DFT results

diffusion of the interstitial H along the Σ13 (510)[001] symmetric tilt grain boundary in diamond-cubic Si, with charge -1 / DFT (PBEsol) (remark: not checked against measurements; no finite-size charge correction) / migration barrier along [001]: 0.64 eV / migration barrier along [1-50]: 0.64 eV / minimum migration barrier over directions, relative to the bulk value: 0.30 eV
O_i in a melt-quenched a-InGaZnO$_4$ model, dT/dt = -270 K/ps during the quench, at a site where it rests at charge 0 as a peroxide ion, with O bonded to Zn at 1.94 Å, Zn at 1.98 Å, and O bonded to Zn at 1.93 Å, In at 2.15 Å, Fermi level at the conduction band minimum, against ½O2 / DFT (r2SCAN) (remark: a learned potential made the glass; not checked against measurements, and a related check on crystals missed; one site in one model) / defect formation energy, q = 0: 0.95 eV / defect formation energy, q = -2: -0.21 eV
α-cristobalite SiO$_2$(101) surface with 4.9 single silanol groups per nm², surface O atom (bonded to Si, and to Mo of the adsorbate; 0.1 Å above the adsorbate-free surface's top heavy atom) beside the adsorbed product of the step O-MoOCl3* + H2S → O-MoOCl2(SH)* + HCl (earlier: MoOCl4 binds at O-H and loses Cl as HCl), surface concentration Γ = 0.61 nm⁻² / r²SCAN ΔSCF on r²SCAN+rVV10 geometries (remark: its lab check passed, but had no case like this; the product may have lower forms; less sure, as electrons probably drifted into a level that the hole pulls down) / O 1s binding energy (referenced to the vacuum level of the adsorbate-free surface, calibrated to one measured line): 538.06 eV / E$_B$(O 1s) − E$_B$(substrate O 1s): 0.09 eV / O 1s core-level shift from the substrate line (final-state part only): -1.27 eV
near-interfacial H_i defect in an a-SiO$_2$/a-InGaZnO$_4$ stack, depth of 1.5 Å in amorphous SiO$_2$ from interface 1, 1 O neighbor(s) in charge state +1, 1 In and 1 Zn neighbor(s) in charge state -1 / DFT (r2SCAN) (remark: one site in one model; shallow levels aren't counted) / charge state stable throughout the band gap of amorphous InGaZnO$_4$: 1 e
gas-phase dissociative electron attachment e⁻ + SiEtF → SiEt + F⁻ / B2GP-PLYP-D3(BJ)//ωB97X-D3(BJ) (remark: not checked against measurements) / thermochemical onset at 0 K: 2.89 eV
lanthanum- and silicon-doped Pca2_1 Hf$_{0.5}$Zr$_{0.5}$O$_2$ with the two dopants on 12.5% and 6.25% of the cation sites respectively and 3.12% of the O sites vacant for charge compensation, zero stress, single Hf$_{13}$Zr$_{13}$La$_4$Si$_2$O$_{62}$ SQS, single domain, axis 1 ∥ long axis, axis 3 ∥ P (fluorite reference) / DFT (LDA) (remark: not checked against measurements) / second-order elastic constant C44: 55 GPa / second-order elastic constant C55: 45 GPa / second-order elastic constant C66: 57 GPa
amorphous In-Ga-O with In:Ga = 1:1, In atom (bonded to 5 O; to 6 O without the defect; 3.89 Å from the defect) at an O vacancy (charge 0; the missing O was bonded to 4 In; nearest metals In at 1.7 Å, In at 2.1 Å, In at 2.5 Å, In at 2.6 Å and Ga at 3.8 Å) / HSE06 on r²SCAN geometries (remark: such values missed their lab check, which had only other elements; a learned potential made the glass; includes a lasting rearrangement of the glass) / C_Q (e²qQ/h) of ¹¹⁵In: 371 MHz
amorphous Ga-Zn-O with Ga:Zn = 1:2, Zn atom (bonded to 5 O; to 4 O without the defect; 3.16 Å from the defect) at interstitial H (charge +1; as a hydroxyl; nearest metals Zn at 2.3 Å, Zn at 2.4 Å, Ga at 2.5 Å, Zn at 2.5 Å and Zn at 2.6 Å) / LAK on r²SCAN geometries (remark: such values missed their lab check; a learned potential made the glass) / ⁶⁷Zn quadrupole coupling C_Q (eQV_zz/h): 18.6 MHz
intermetallic NiGa$_5$ [I4/mcm], r²SCAN geometry / DFT (r2SCAN) / G/A (ballistic) across (001): 0.549 ×10¹⁵ S/m² / G/A (ballistic) across (100): 0.305 ×10¹⁵ S/m² / G/A (ballistic) across (110): 0.282 ×10¹⁵ S/m² / G/A (ballistic) across (101): 0.415 ×10¹⁵ S/m² / G/A (ballistic) across (111): 0.377 ×10¹⁵ S/m²
zinc-blende indium monophosphide, O$_{\mathrm{P}}$ defect, at the chemical-potential limit giving the lowest formation energy, Δμ(O) = -3.3 eV, Δμ(P) = -0.71 eV (elemental references) / r²SCAN+rVV10 with HSE06 band edges (remark: not converged with the cell's size; not checked against measurements) / formation energy (charge 0, Fermi level at VBM): 1.94 eV
the reaction cyclo[CH2CH2CHCHCH]* → CpH* + H* on Ru(10-11) / RPBE//rev-vdW-DF2 (remark: not checked against measurements) / ΔE of reaction with adsorbates at infinite separation: -0.34 eV
interstitial O$_2$ in a-InGaZnO with In:Ga:Zn = 5:1:6, at a site beside a void where it rests at charge 0 as a triplet O2 molecule, with O bonded to Zn at 2.41 Å, and O bonded to Zn at 2.44 Å, Zn at 2.47 Å, Fermi level at the conduction band minimum, against O2 gas / DD-PBE0 (remark: a learned potential made the glass; not checked against measurements, and a related check on crystals missed; without dispersion; one site in one model) / defect formation energy, q = 0: 1.37 eV / defect formation energy, q = -1: 0.39 eV / defect formation energy, q = -2: 0.00 eV
isolated Ti atom on TiN(111) capped with a complete layer of O on the lattice sites of the next N layer / RPBE (remark: the same calculation in r2SCAN+rVV10 missed its lab check on metal adatoms; an idealized termination) / adsorption energy relative to the free atom (negative = bound): -5.132 eV
antipolar Pbca Hf$_{0.5}$Zr$_{0.5}$O$_2$ (100) slab in vacuum (6 cation layers), cations ordered in alternating Hf and Zr planes, 3 H$_2$O added to each face of the 27 Å² surface cell, Miller indices for a 10.0 × 5.2 × 5.1 Å cell / r²SCAN+rVV10 (remark: not checked against measurements; some molecules are loosely bound and turn easily; sensitive to the arrangement of H) / mean bond distance from O to its 4 nearest-neighbor cations at the surface where the vacuum level is lower: 2.17 Å / average Bader charge of O bonded to 4 cations at the surface with the lower vacuum level: -1.34 e / average bond distance d$_{avg}$ on the lower-vacuum-level face for OH coordinated by 1 cation: 2.02 Å / average net Bader charge of OH with 1 cation neighbor at the lower-vacuum-level surface: -0.66 e / mean length of the bonds from μ_2-OH to cations on the lower-vacuum-level face: 2.15 Å / ⟨q$_{Bader}$⟩ for OH coordinated by 2 cations on the lower-E$_{vac}$ surface: -0.68 e
a-HfO$_2$/a-SiO$_2$ between TiN(001) electrodes with 1.7 extra O atoms per nm², O atom (bonded to 2 Si at 1.60 to 1.63 Å with an angle of 156°; 2.5 Å from the defect's centre; 4.5 Å into the amorphous SiO2 from the electrode's outer plane) at F on O's site (2.1 Å into the amorphous SiO2 from the electrode's outer plane) in a stack / r²SCAN ΔSCF (remark: atoms' shifts narrowly missed their lab check; one small model of the interface) / O 1s BE shift vs. the same atom without the defect: 0.69 eV
adsorbate-free Ir (111) facet, C atom (bonded to 3 F, and to Ir of the surface) of intact adsorbed CF3, surface concentration Γ = 0.98 nm⁻² / r²SCAN on r²SCAN+rVV10 geometries / C Bader charge (ground state): 1.69 e / QTAIM charge of C in the presence of the core hole, including the hole's charge: 0.89 e / increase in the adsorbate's Bader electron population with the core hole (an overestimate of the charge transfer): 0.68
reaction N$_2$H$_4$* + Cl* → NH$_2$NH* + HCl* on the Rh(211) surface / harmonic transition-state theory on optB88-vdW//rev-vdW-DF2 (remark: the same calculation in rev-vdW-DF2 missed its lab check on barriers; freeing the products takes more than this barrier; a reactant or product has no intact minimum) / log₁₀(k$_1$/s⁻¹), forward step, per site with θ = 1 for each adsorbed reactant, T = 200 °C: -1.9 / log₁₀(k$_1$/s⁻¹), forward step, per site with θ = 1 for each adsorbed reactant, T = 300 °C: 0.9 / log₁₀(k$_1$/s⁻¹), forward step, per site with θ = 1 for each adsorbed reactant, T = 400 °C: 2.9
the reactant complex of the gas-phase ligand exchange RhF6 + SiH2Cl2 → RhClF5 + SiH2ClF, quartet / ωB97X-D3(BJ) / Si–F separation for the bond created by the reaction: 1.68 Å / silicon-fluorine bond order from Mayer analysis for the bond that the reaction forms: 0.77
organosilicate glass (SiCOH) with CH3/Si = 1/3 (Si$_{30}$C$_{10}$O$_{55}$H$_{30}$ model), one Kr atom, at one supercell's bottleneck, with a closest Kr–H contact of 2.78 Å and its centre 1.52 Å from the nearest atom of the empty host / transition-state theory on r²SCAN+rVV10 (remark: not checked against measurements; the glass is a bond-switching model; uncertain by an order of magnitude or more; a real film may be far more permeable) / common logarithm of that cell's permeation coefficient in mol/(m s Pa) for a dilute gas at 25 °C: -15.7 / common logarithm of that cell's permeation coefficient in mol/(m s Pa) for a dilute gas at 200 °C: -15.0 / common logarithm of that cell's permeation coefficient in mol/(m s Pa) for a dilute gas at 400 °C: -14.6
reaction WO$_2$Cl$_2$(g) + e⁻ → WO$_2$Cl⁺(g) + Cl⁻(g) + e⁻ / B2GP-PLYP-D3(BJ)//ωB97X-D3(BJ) (remark: not checked against measurements) / thermochemical onset at 0 K: 10.48 eV
Hf(NEtMe)4 adsorbed on fluorinated wurtzite ZnO(10-10), with 11.9 F per nm², coverage 0.50 per nm², intact / r²SCAN+rVV10 (remark: the surface is metastable, as it has a lower form; a bond of the surface opens) / E$_{def}$,surf: 2.11 eV / distortion energy of the adsorbate, E$_{dist}$,ads: 1.53 eV / interaction energy of the deformed adsorbate and surface: -6.61 eV / non-local van der Waals contribution to the adsorption energy: -1.00 eV
ReS2 + S⁻ channel of DEA to gaseous ReS3 / ωB97M-V//ωB97X-D3(BJ) (remark: not checked against measurements) / thermochemical onset at 0 K: 2.64 eV
Σ29 (520)[001] symmetric tilt grain boundary in bcc Mo / PBEsol + Landauer transport (remark: the same calculation in r2SCAN missed its lab check) / specific resistance: 0.978 fΩ m² / R̄: 55.2 % / G/A (Landauer): 0.5645 ×10¹⁵ S/m²
an O vacancy with added 2 H near the interface of amorphous Al2O3 on amorphous InGa3Zn2O8, 0.7 Å into the amorphous Al2O3 from interface 1 / hybrid DFT (HSE06) (remark: one site in one model; shallow levels aren't counted; the passivant doesn't stay bonded at the defect; includes a wider rearrangement of the stack) / charge state stable throughout the band gap of amorphous InGa$_3$Zn$_2$O$_8$: 4 e